formula  symmetry  case  functional  remark  result  experiment
Sr2YScAg4Zn2  C222  -  r2SCAN+rVV10  -  ΔEf -0.17 eV per atom  -
Ta2FeZn3  R-3m  on the lattice of Zr2FeZn3  PBEsol  -  net magnetic moment μ 0.00 μB/atom  -
MgZn₂In₂Se₆  P1, no. 1  -  HSE06  -  atomic volume 26.8 Å3/atom  -
Mg₂ZnCdIn₂  P4̄m2, no. 115  -  r2SCAN+D4  -  atomic volume 23.0 Å3/atom  -
Ba₄GeP  P4/mmm, no. 123  -  PET-MAD-S 1.6 (machine-learned potential)  -  atomic volume 39.9 Å3/atom  -
Hg₂PbGeP₄  I4̄, no. 82  -  r²SCAN  without LO-TO splitting  ω_max(Γ) 348 1/cm  -
Hf2ZrIr6Pt3  C2/m  -0.75% biaxial strain in the (001) plane  HSEsol  -  calculated band gap 0.00 eV  -
Rb₂TeSOF₄  Cm, no. 8  -  PBEsol  -  bulk modulus K 18 GPa  -
RbKS  P4₂/mmc, no. 131  -  WC  doubtful: it includes the strain energy of another functional's geometry  ΔEf -1.06 eV per atom  -
Cs₂SeF₂BrCl₃  Fmm2, no. 42  -  r2SCAN+D3(BJ)-ATM  -  ΔEf -1.70 eV per atom  -
BaLaNi₂As₂  P3̄m1, no. 164  -  SCAN  -  D(E) averaged from about 0.2 eV below to about 0.2 eV above EF 0.393 states/eV per atom  -
Sc₂AlHg  Fm3̄m, no. 225  -  HSE06  -  calculated band gap 0.00 eV  -
hexagonal zinc(II) selenide  -  -  r2SCAN+D3(BJ)  doubtful: it includes the strain energy of another functional's geometry  E − EZB 4.65 meV atom⁻¹  -
NbV3O10  Pm  -  SCAN+rVV10  -  hole effective mass (harmonic mean over directions) 2.498 m0  -
AlTe (aluminium monotelluride)  Fm3̄m, no. 225  -  TASK  -  D(E) averaged from about 0.2 eV below to about 0.2 eV above EF 0.399 states/eV per atom; average Fermi velocity 10.59 10⁵ m/s  -
LaRh2PtB  P4/mmm  -  rev-vdW-DF2  -  ΔEf -0.75 eV per atom  -
Mg3ZnSi4O12  C2  -  PBEsol  -  bulk modulus K 105 GPa  -
YAu₂Si₂  I4/mmm, no. 139  -  HSE06  without LO-TO splitting  ω_max(Γ) 498 1/cm  -
zincblende SiGe  F4̄3m, no. 216  +1.2% biaxial strain in the (111) plane  LC-ωPBE  -  calculated band gap 5.29 eV  Si0.5Ge0.5 (alloy, amorphous): optical gap = 1.45 eV (film, hydrogenated a-Si,Ge:H, about 50 at.% Ge, glow discharge, Tauc plot)
monoclinic aluminium niobate  C2/m, no. 12  -1.5% uniaxial strain along [010]  PBEsol  -  strain energy 2.337 meV atom⁻¹; uniaxial stress (tension positive) -4.241 GPa  -
InGaAl2N4  P-42m  +2.4% biaxial strain in the (110) plane, other dimensions held  PET-OMat-S (machine-learned potential)  -  strain energy 16.80 meV atom⁻¹; average in-plane stress (σxx + σyy)/2 (tensile > 0) 8.777 GPa  -
KRbAg₂ZrTe₄  P2, no. 3  -  DD-RSH-CAM  -  calculated band gap 2.49 eV  -
GeSbSe3  R-3  +1% uniaxial strain along [1-100]  HSE06+D3(BJ)  -  calculated band gap 0.35 eV  -
AgRhPdZn  F4̄3m, no. 216  -  r²SCAN  -  ΔEf -0.11 eV per atom  -
Mg₂Au₃Sb  P3̄m1, no. 164  -  optPBE-vdW  -  ΔEf -0.39 eV per atom  -
W₂Al  I4/mcm, no. 140  -  optB88-vdW  -  ΔEf 0.19 eV per atom  -
VIr2Ga  Fm-3m  -  PET-OMat-S (machine-learned potential)  doubtful: the cell is unstable against strain in DFT  elastic stiffness constant C11 9.56 GPa; elastic stiffness constant C12 350.2 GPa; elastic stiffness constant C44 90.94 GPa  -
BaMgB2O5  C2  -1% biaxial strain in the (100) plane  SevenNet-0+D3(BJ) (machine-learned potential)  -  lowest optical phonon frequency at Γ (imaginary shown as negative) 113.0 1/cm  -
CaRhSn  P4/nmm  -  LDA  doubtful: it includes the strain energy of another functional's geometry  ΔEf -0.71 eV per atom  -
zinc-blende CdSe  F-43m  -1% biaxial strain in the (110) plane  PBE0  -  calculated smallest valence-to-conduction band gap at the same k-point 1.874 eV  unstrained CdSe (sphalerite, F-43m): band gap = 1.7 eV (300 K, direct)
InAlTe2  I4/mcm  -  PBEsol  without LO-TO splitting  ω_max(Γ) 330 1/cm  -
CaZn₃  Pm3̄m, no. 221  -  MACE-MPA-0 (machine-learned potential)  -  atomic volume 20.1 Å3/atom  -